First-principles data

IGZO in P2/m, no. 10, vacant Zn site neighboring a substitutional Sn impurity at the Ga site (VZn–SnGa), no cation disorder, net spin moment per supercell 1 μB in charge state 0 and 0 μB in charge state -1
functional: r2SCAN
remark: one charge is never the lowest (negative U); such barriers missed their lab check, and real ones can be far lower
classical electron trapping barrier from configuration-coordinate potential energy curves, defect charge 0 before capture: 0.64 eV

hexagonal La2O3 in P-3m1, C on O's site, net spin 0 μB at charge +4 and 1 μB at charge +3, in a metastable form at charge +3
functional: DD-r²SCAN
remark: it has rearranged away from the named sites; one charge is never the lowest (negative U); the host also self-traps holes; such barriers missed their lab check, and real ones can be far lower
E_b,p (classical, CC diagram, q = +3 before capture): 0.68 eV
Marcus barrier for hole capture in charge state +3: 0.89 eV

alpha-quartz silica in P3_221, no. 154, substitutional Ag impurity at the Si site (AgSi), net spin moment: 2 μB for charge +1, 1 μB for charge 0
functional: HSE06
remark: the same atoms are lower as another defect; a real capture probably passes through an excited state; such barriers missed their lab check, and real ones can be far lower
E_b,p (classical, CC diagram, q = 0 before capture): 0.04 eV
Marcus barrier for hole capture in charge state 0: 0.03 eV

bixbyite indium(III) oxide in Ia-3, no. 206, vacant In site neighboring a substitutional Mg impurity at the In site (VIn–MgIn), at In sites with 6 O neighbors (average 2.18 Å) and 6 O neighbors (average 2.19 Å), spin moment 2 μB in the 0 charge state and 1 μB in the -1 charge state
functional: DD-r²SCAN
remark: the carrier changes its orbital on the way; one vibration describes it poorly; the host also self-traps holes; from an extrapolated curve; such barriers missed their lab check, and real ones can be far lower
E_b,p (classical, CC diagram, q = -1 before capture): 0.03 eV
Marcus barrier for hole capture in charge state -1: 0.02 eV

β-silicon nitride in P6_3/m, no. 176, vacant N site neighboring a substitutional B impurity at the Si site (VN–BSi), N site type: 3 × Si at mean 1.73 Å, spin polarization 1 μB at q = -1 and 0 μB at q = -2
functional: r2SCAN
remark: one charge is never the lowest (negative U); the pair isn't bound at some charges; the carrier changes its orbital on the way; one vibration describes it poorly; such barriers missed their lab check, and real ones can be far lower
classical electron trapping barrier from configuration-coordinate potential energy curves, defect charge -1 before capture: 0.42 eV
nonradiative electron capture barrier in the Marcus approximation, charge state -1 before capture: 0.07 eV
E_b,p (classical, CC diagram, q = -2 before capture): 2.29 eV
Marcus barrier for hole capture in charge state -2: 0.60 eV

β-Ga2O3 in C2/m, Al on Ga's site next to a vacancy of O, on the Ga site with 6 O neighbours at a mean 2.00 Å and the O site with 3 Ga neighbours at a mean 1.87 Å, net spin 1 μB at charge +1 and 0 μB at charge 0, in a metastable form at charge +1
functional: HSE06
remark: one charge is never the lowest (negative U); the pair isn't bound at some charges; the host also self-traps holes; such barriers missed their lab check, and real ones can be far lower
E_b,p (classical, CC diagram, q = 0 before capture): 0.16 eV
Marcus barrier for hole capture in charge state 0: 0.09 eV

C-type scandia, substitutional Al impurity at the Sc site (AlSc), scandium site having 6 oxygen neighbours, mean distance 2.12 Å, excess of spin-up over spin-down worth 1 μB at charge +1 and 0 μB at charge 0, charge +1 relaxed to a metastable form
functional: DD-r²SCAN
remark: from an extrapolated curve; such barriers missed their lab check, and real ones can be far lower
E_b,p (classical, CC diagram, q = 0 before capture): 0.02 eV
Marcus barrier for hole capture in charge state 0: 0.04 eV

alpha-aluminum oxide, substitutional In impurity at the Al site (InAl), net spin moment: 1 μB for charge +1, 0 μB for charge 0
functional: HISS
remark: from an extrapolated curve; such barriers missed their lab check, and real ones can be far lower
E_b,p (classical, CC diagram, q = 0 before capture): 0.09 eV
Marcus barrier for hole capture in charge state 0: 0.10 eV

HZO in Pc, no. 7, native O interstitial (O_i), net spin moment: 1 μB for charge -1, 0 μB for charge -2
functional: r2SCAN
remark: one charge is never the lowest (negative U); the host also self-traps holes; from an extrapolated curve; such barriers missed their lab check, and real ones can be far lower
E_b,p (classical, CC diagram, q = -2 before capture): 0.00 eV
Marcus barrier for hole capture in charge state -2: 0.02 eV

wurtzite gallium nitride in P6_3mc, no. 186, vacant N site neighboring a substitutional S impurity at the N site (VN–SN), net spin moment: 0 μB for charge +2, 1 μB for charge +1
functional: DD-r²SCAN
remark: the pair isn't bound at some charges; from an extrapolated curve; such barriers missed their lab check, and real ones can be far lower
classical electron trapping barrier from configuration-coordinate potential energy curves, defect charge +2 before capture: 0.05 eV

c-silicon, N interstitial neighboring a C interstitial (N_i–C_i), net spin moment: 1 μB for charge 0, 0 μB for charge -1
functional: r2SCAN
remark: from an extrapolated curve; such barriers missed their lab check, and real ones can be far lower
E_b,p (classical, CC diagram, q = -1 before capture): 1.67 eV

zircon-type hafnium silicate, substitutional vanadium impurity at the Hf site, net spin moment: 1 μB for charge 0, 2 μB for charge -1
functional: r2SCAN
remark: the carrier changes its orbital on the way; from an extrapolated curve; such barriers missed their lab check, and real ones can be far lower
classical electron trapping barrier from configuration-coordinate potential energy curves, defect charge 0 before capture: 2.00 eV
E_b,p (classical, CC diagram, q = -1 before capture): 0.39 eV

4H-silicon carbide, substitutional Mg impurity at the Si site neighboring a substitutional B impurity at the C site (MgSi–BC), quasi-cubic (k) C and Si sites, total magnetic moment 0 μ_B for q = -1 and 1 μ_B for q = -2, metastable configuration for q = -1
functional: HSE06
remark: such barriers missed their lab check, and real ones can be far lower
classical electron trapping barrier from configuration-coordinate potential energy curves, defect charge -1 before capture: 0.45 eV
nonradiative electron capture barrier in the Marcus approximation, charge state -1 before capture: 0.48 eV
E_b,p (classical, CC diagram, q = -2 before capture): 2.21 eV
Marcus barrier for hole capture in charge state -2: 1.20 eV

w-aluminum nitride, vacant N site neighboring a substitutional Si impurity at the Al site (VN–SiAl), N↑ − N↓ equivalent to 1 μB at q = +3 and 0 μB at q = +2, higher-lying local minimum at q = +3
functional: HSE06
remark: one charge is never the lowest (negative U); the pair isn't bound at some charges; such barriers missed their lab check, and real ones can be far lower
E_b,p (classical, CC diagram, q = +2 before capture): 0.12 eV
Marcus barrier for hole capture in charge state +2: 0.11 eV

monoclinic ZrO2 in P21/c, C on O's site, on the O site with 3 Zr neighbours at a mean 2.09 Å, net spin 2 μB at charge +2 and 1 μB at charge +1, in a metastable form at charge +1
functional: DD-r²SCAN
remark: one charge is never the lowest (negative U); the spin is unsure; the host also self-traps holes; such barriers missed their lab check, and real ones can be far lower
E_b,p (classical, CC diagram, q = +1 before capture): 1.33 eV
Marcus barrier for hole capture in charge state +1: 1.31 eV

rutile germania, substitutional Zn impurity at the Ge site (ZnGe), net spin moment: 1 μB for charge -1, 0 μB for charge -2
functional: r2SCAN
remark: from an extrapolated curve; such barriers missed their lab check, and real ones can be far lower
E_b,p (classical, CC diagram, q = -2 before capture): 0.00 eV

zincite (zinc oxide), substitutional P impurity at the O site (PO), net spin moment: 1 μB for charge 0, 0 μB for charge -1
functional: r2SCAN
remark: from an extrapolated curve; such barriers missed their lab check, and real ones can be far lower
E_b,p (classical, CC diagram, q = -1 before capture): 0.13 eV

monoclinic hafnia in P2_1/c, no. 14, vacant O site neighboring a substitutional Y impurity at the Hf site (VO–YHf), oxygen site having 3 hafnium neighbours, mean distance 2.08 Å, excess of spin-up over spin-down worth 0 μB at charge +1 and 1 μB at charge 0, charge 0 relaxed to a metastable form
functional: r2SCAN
remark: the host also self-traps holes; such barriers missed their lab check, and real ones can be far lower
E_b,p (classical, CC diagram, q = 0 before capture): 0.91 eV
Marcus barrier for hole capture in charge state 0: 0.72 eV

zinc-blende GaAs in F-43m, W on Ga's site, net spin 2 μB at charge +1 and 1 μB at charge 0
functional: HISS
remark: the spin is unsure; from an extrapolated curve; such barriers missed their lab check, and real ones can be far lower
classical electron trapping barrier from configuration-coordinate potential energy curves, defect charge +1 before capture: 0.99 eV

rutile titanium dioxide in P4_2/mnm, no. 136, substitutional vanadium impurity at the Ti site, net spin moment: 1 μB for charge 0, 2 μB for charge -1
functional: r2SCAN
remark: depends on the cell's size; the host also self-traps holes; such barriers missed their lab check, and real ones can be far lower
E_b,p (classical, CC diagram, q = -1 before capture): 0.56 eV

zinc-blende AlAs in F-43m, Al on As's site, net spin 2 μB at charge 0 and 1 μB at charge -1
functional: r2SCAN
remark: from an extrapolated curve; such barriers missed their lab check, and real ones can be far lower
classical electron trapping barrier from configuration-coordinate potential energy curves, defect charge 0 before capture: 0.38 eV
E_b,p (classical, CC diagram, q = -1 before capture): 0.50 eV

c-boron nitride, vacant N site (VN), net spin moment: 0 μB for charge +3, 1 μB for charge +2
functional: HISS
remark: such barriers missed their lab check, and real ones can be far lower
E_b,p (classical, CC diagram, q = +2 before capture): 0.00 eV
Marcus barrier for hole capture in charge state +2: 0.00 eV

ZrSiO4 in I41/amd, N on O's site, net spin 1 μB at charge +2 and 0 μB at charge +1, in a metastable form at charge +1
functional: HISS
remark: one charge is never the lowest (negative U); the same atoms are lower as another defect; such barriers missed their lab check, and real ones can be far lower
E_b,p (classical, CC diagram, q = +1 before capture): 0.12 eV
Marcus barrier for hole capture in charge state +1: 0.10 eV